Calculated properties

cubic ordered InAs₀.₂₅P₀.₇₅ in P-43m was studied in PBE, where its highest Γ-point phonon frequency of the simulation cell equals 297.1 cm⁻¹ and its alloy formation enthalpy from the F-43m parent compounds InP and InAs equals 5.572 meV per atom.

trigonal MoO₉W₂ in P-3m1 was studied in r2SCAN, where its highest Γ-point phonon frequency of the simulation cell equals 1050 cm⁻¹.

tetragonal ordered GaSb₀.₅P₀.₅ in P-4m2 was studied in PET-MAD-S 1.6 (machine-learned potential), where its highest Γ-point phonon frequency of the simulation cell equals 325.6 cm⁻¹ and its alloy formation enthalpy from the F-43m parent compounds GaSb and GaP equals 78.22 meV per atom.

Within SevenNet-0 (machine-learned potential), YGaScInN4 in Pmm2 is found to have a highest Γ-point phonon frequency of the simulation cell of 522.8 cm⁻¹.